{"formula": "rhodium platinum carbide Rh6Pt26C", "sg": "Pm-3m", "xc": "DFT-r2SCAN", "V/N [Å³/atom]": 14.8}
{"formula": "AgCuPtPdNa2(010) slab", "sg": "P21/m", "xc": "RPBE", "remark": "relaxed again to a volume 8% larger than its try's", "ΔE_H (RPBE) [eV]": -0.44, "OH adsorption energy using the revised PBE functional of Hammer, Hansen and Nørskov [eV]": -0.05, "RPBE-calculated ΔE_ads(H) − ΔE_ads(OH) [eV]": -0.39}
{"formula": "Ag15Ge2P15N32", "sg": "P1", "case": "(001) surface", "xc": "DFT-r2SCAN", "remark": "may be polar", "surface energy σ [J m-2]": 1.43}
{"formula": "Rb5Gd2Sc3O10", "sg": "Cmcm", "xc": "r2SCAN+rVV10", "formation energy per atom [eV per atom]": -2.96}
{"formula": "CoSbAs", "sg": "P21/c", "xc": "r2SCAN+rVV10", "ρ [g/cm3]": 8.14, "E_hull (compound itself excluded from the hull) [meV per atom]": -19, "cohesive energy [eV per atom]": 3.86}
{"formula": "PtBr2F2", "sg": "C2/c", "xc": "rev-vdW-DF2", "V/N [Å³/atom]": 21.2}
{"formula": "Zn4Mg2Ca2As2Te3Se2", "sg": "R3m", "case": "neutral Vac_{Te}", "xc": "r2SCAN+rVV10", "vacancy-induced change in total magnetic moment [μB]": 0.00}
{"formula": "Ba2FeS4", "sg": "Pnma", "xc": "r2SCAN+rVV10", "formation energy per atom [eV per atom]": -1.62}
{"formula": "Lu6Zr21C26", "sg": "Fm-3m", "xc": "DFT-r2SCAN", "largest atomic magnetic moment [μB]": 0.02, "saturation magnetization [T]": 0.02, "unsigned degree of spin polarisation at EF [%]": 8}
{"formula": "hafnium molybdenum nitride Hf3MoN4", "sg": "Pm-3m", "xc": "DFT-r2SCAN", "net spin moment [Bohr magnetons per atom]": 0.20}
{"formula": "Ta12Y4O35S", "sg": "Cm", "xc": "r2SCANh", "calculated band gap with SOC [eV]": 3.48, "ρ [g/cm3]": 7.96, "E_hull (compound itself excluded from the hull) [meV per atom]": 42}
{"formula": "cadmium ruthenium chloride Cd2RuCl6", "sg": "Pnnm", "xc": "r2SCAN+rVV10", "formation energy per atom [eV per atom]": -1.11}